Calculated properties

| crystal | space group | functional | result |
|---|---|---|---|
| Hg2CdSe2S | Cmc21 | r2SCAN+rVV10 | mean Bader effective charge QB of Hg 0.48 e; mean Bader effective charge QB of Cd 0.87 e; mean Bader effective charge QB of Se -0.54 e; mean Bader effective charge QB of S -0.76 e |
| U2Ni2In | P4/mbm | r²SCAN | rigidity modulus 36.1 GPa; Young modulus 96.9 GPa; ν 0.34; D_calc 11.9 g/cc; bulk modulus under hydrostatic loading 103 GPa; A^U 1.0 |
| La2Au4InSi3 | P-4m2 | r²SCAN | mean atomic volume 20.7 Å³/atom |
| Ru3Pt2 | C2/m | r²SCAN | imaginary part of the interband dielectric function at 0.5 eV 216; imaginary part of the interband dielectric function at 0.75 eV 115; imaginary part of the interband dielectric function at 1 eV 75; imaginary part of the interband dielectric function at 1.25 eV 65; imaginary part of the interband dielectric function at 1.5 eV 64; imaginary part of the interband dielectric function at 2 eV 42 |
| C16H6Cl2N4 | P21/c | r2SCAN+rVV10 | average electron effective mass 3.90 mₑ |
| C25H25BrO5 | P1 | r2SCAN with spin–orbit coupling | spin-splitting energy ΔE (VB) 3 meV; conduction-band spin splitting 0.00 meV |
| PmTb3N4 | P2/c | r2SCAN shifted to the HSE06 gap | refractive index n at 29° from [100] (λ = 589 nm) 2.81; n at 589 nm along the indicatrix axis 49° from the crystallographic c axis 2.82; nb(589 nm) 2.83 |
| Ti6ZnSn | Pm-3 | r²SCAN | formation energy from the elements -0.20 eV atom⁻¹ |